Computed values

| formula | space group | case | method | remark | result |
|---|---|---|---|---|---|
| TaNb2CN2 | P3m1 | neutral Nb-on-Ta antisite (site 2 of 2), 48-atom cell | optB88-vdW | - | density of states within about 0.4 eV of the Fermi level 0.324 states/eV per atom |
| Al1 Ca4 Zn1 | P4/mmm | (110) surface, 10.4 Å film | hybrid DFT (HSE06) | doubtful | density of states within about 0.2 eV of the Fermi level 0.612 states/eV per atom |
| Cl5 Fr2 O1 W1 | I4mm | F at the O position, 1 in 4 | hybrid DFT (HSE06) | doubtful: it includes the strain energy of another functional's geometry | substitution energy -0.1 eV |
| Fe1 Ni2 S4 | I4_1/amd | Mn at the Ni position, 1 in 8 | DFT (PBEsol) | - | density of states within about 0.4 eV of the Fermi level 0.585 states/eV per atom; spin polarisation near the Fermi level -1.11 %; net spin moment of the cell 1.486 μB; largest spin moment on one atom 2.127 μB |
| Au2 Co1 In1 Pd1 | P3m1 | - | HSEsol | - | density of states within about 0.4 eV of the Fermi level 0.374 states/eV per atom; largest spin moment on one atom 2.174 μB |
| Au4 Mg2 Sr1 Y1 | R-3m | - | optB88-vdW | - | density of states within about 0.4 eV of the Fermi level 0.496 states/eV per atom |
| B2 Ca1 Ir2 | - | slab model of the (010) surface, about 9 Å thick, with Gd for the outermost Ca | DFT (PBEsol) | - | mean distance to the nearest neighbour 2.184 Å; height between the outermost atoms 7.803 Å; distance from a replaced site to the nearest atom of the rest of the film 2.889 Å |
| Zr2CoAl8 | P4/mmm | neutral Zr interstitial, 33-atom cell | DFT (r2SCAN) | - | density of states within about 0.4 eV of the Fermi level 0.381 states/eV per atom |
| VMn3Te8 | - | sheet | BEEF-vdW | - | density of states within about 0.4 eV of the Fermi level 0.528 states/eV per atom; spin polarisation near the Fermi level 39.82 %; largest spin moment on one atom 3.215 μB |
| 2H-WTe2 | - | Sc at the W position, 1 in 8 | hybrid DFT (HSE06) | - | calculated gap between filled and empty levels 0.116 eV |
| O12 Y6 Zr1 | R-3 | neutral vacancy on the O sublattice (next to 3 Y and 1 Zr), 38-atom cell, from the pure elements | MACE-MPA-0 (machine-learned potential) | - | formation energy -1.0 eV |
| Fe6 Ge2 Si1 | P-62m | - | TASK | - | magnetic moment 1.5 μB/atom |